With HSE06, we obtain for Al on Ga's site with added F near the interface of amorphous HfO2 on amorphous InGaZnO4 (2.9 Å into the amorphous InGaZnO4 from interface 1) (remark: one site in one model) a net spin polarization N↑ − N↓ in charge state +1 of 0.00 μB.